DFT results

Q: What does PBEsol give for Sr replacing La (site 2 of 2) in W2La2O9 [P-1] (1 in 4)?
A: The theoretical widest gap near the Fermi level is 2.737 eV and the theoretical gap between filled and empty levels is 0.228 eV.

Task: estimate the HSE06 result for Zr replacing Sn in ordered Sn0.25Ge0.75O2 [P2/m] (1 in 4).
Answer: theoretical widest gap near the Fermi level 3.478 eV and theoretical gap between filled and empty levels 3.478 eV

Q: What does PBEsol give for Al replacing Zn in ZnCs2P2Se6 [P-1] (1 in 4)?
A: The theoretical widest gap near the Fermi level is 1.026 eV and the theoretical gap between filled and empty levels is 0.226 eV.

Q: What does HSE06 give for Cd substituting for Cu in CuInSi2O6 [R3] (1 in 4) (remark: doubtful)?
A: The theoretical widest gap near the Fermi level is 1.441 eV.

Q: What does HSE06 give for Tl replacing Al in 2H delafossite AlAgO2 (1 in 8)?
A: The theoretical widest gap near the Fermi level is 2.456 eV and the theoretical gap between filled and empty levels is 2.456 eV.
In the lab, undoped AlAgO2 (β, cristobalite type) shows a band gap of 2.95 eV.

Q: What does HSEsol give for Ge replacing Sn in a sheet of PtSnO4 (25% Ge)?
A: The theoretical widest gap near the Fermi level is 3.726 eV and the theoretical gap between filled and empty levels is 3.726 eV.

Q: What does HSE06 give for Hg replacing Ag in chalcopyrite AlAgS2 (1 in 8)?
A: The theoretical widest gap near the Fermi level is 2.072 eV and the theoretical gap between filled and empty levels is 0.000 eV.
Experimentally, undoped AlAgS2 (chalcopyrite, I-42d) has a band gap of 3.13 eV.

Q: What does HSE06 give for ordered PbSe0.625Te0.375 [R-3m]?
A: The theoretical widest gap near the Fermi level is 0.919 eV and the theoretical gap between filled and empty levels is 0.919 eV.

Task: estimate the B3LYP result for a neutral vacancy on the Hf sublattice (site 3 of 5) in ZrHf5N4O6 [Cm] (32-atom cell).
Answer: theoretical widest gap near the Fermi level 2.793 eV, theoretical gap between filled and empty levels 1.159 eV, net spin moment of the cell 4 μB and largest spin moment on one atom 1.138 μB

Q: What does LDA give for ordered MoS1.75Te0.25 [Cm]?
A: The theoretical widest gap near the Fermi level is 0.620 eV and the theoretical gap between filled and empty levels is 0.620 eV.

Q: What does LC-ωPBE give for Ga substituting for Sn in Sr4SnO6 [R-3c] (1 in 4)?
A: The theoretical widest gap near the Fermi level is 4.992 eV, the theoretical gap between filled and empty levels is 4.691 eV, the net spin moment of the cell is 1 μB and the largest spin moment on one atom is 0.167 μB.

Q: What does GW (G₀W₀@r²SCAN) give for Sr replacing Ca (8-fold site) in Ca3C3Cl2 [Cmcm] (1 in 12)?
A: The theoretical widest gap near the Fermi level is 2.663 eV and the theoretical gap between filled and empty levels is 2.663 eV.